Simulation summary

Formula; Case; Theory; Remark; Result
amorphous phase of In-Ga-Zn-O with 2:1:1 cation stoichiometry; O atom (bonded to 2 In and 2 Zn at 1.99 to 2.21 Å), defect-free, quenched sample 8; r2SCAN with semicore states; "such values missed their lab check; a learned potential made the glass"; ¹⁷O quadrupolar coupling constant C_Q -2.21 MHz
InGaZnO4 in the R3m structure with 25% Pb occupancy of the In positions (dopant density 3.1×10²¹ cm⁻³); crystal with Ga and Zn in separate layers, periodic array of neutral dopants, at the undoped r2SCAN lattice, no spin-orbit coupling; HSE06 on r2SCAN geometries; "not checked against measurements; unreliable, as the coarse k-mesh may polarize the carriers falsely; its carriers are neither clearly free nor bound"; "M_tot per dopant 0.92 μ_B; atom-resolved magnetic moment M(Pb) 0.33 μ_B; magnetic moment on the atoms neighboring Pb 0.59 μ_B"